Calculations on Ni on Si's site in diamond cubic Si (Fd-3m) (charge -1, spin 1/2, about Cs symmetry, nucleus: Si with 4 Si at 2.36 Å, 5.98 Å from the atom with the most spin, mean of 2 alike) with PBEsol on HSE06 geometries (remark: not the lowest state that a search found; the ground state is unsure; the isotropic part lacks core polarization) yield an A_iso(²⁹Si) of -25.0 MHz and an anisotropic ²⁹Si hyperfine constant b (A∥ = a + 2b) of -3.55 MHz.

Calculations on the O interstitial paired with the H interstitial in 4H-SiC (4H polytype, charge 0, spin 1/2, about C1 symmetry, nucleus: Si with 4 C at 1.87 to 1.90 Å, 2.75 Å from the atom with the most spin) with HSE (remark: this charge is never the stable one; the isotropic part lacks core polarization) yield an A_iso(²⁹Si) of 2.56 MHz and an anisotropic ²⁹Si hyperfine constant b (A∥ = a + 2b) of -2.37 MHz.

Calculations on an O vacancy paired with an O vacancy in quartz (SiO2) (No. 154) (charge +1, spin 1/2, about C1 symmetry, nucleus: Si with 4 O at 1.58 to 1.81 Å, part of the defect, 4.85 Å from the atom with the most spin) with PBEsol on HSE06 geometries (remark: this charge is never the stable one; the isotropic part lacks core polarization) yield an A_iso(²⁹Si) of 0.13 MHz and an anisotropic ²⁹Si hyperfine constant b (A∥ = a + 2b) of -0.16 MHz.

With HSE, we obtain for substitutional Zr on the Si site in beta-Si3N4 (No. 176) (charge -1, spin 1/2, about Cs symmetry, nucleus: Si with 4 N at 1.72 to 1.76 Å, 3.58 Å from the atom with the most spin, mean of 2 alike) (remark: the isotropic part lacks core polarization) an A_iso(²⁹Si) of -4.86 MHz and an anisotropic ²⁹Si hyperfine constant b (A∥ = a + 2b) of -0.47 MHz.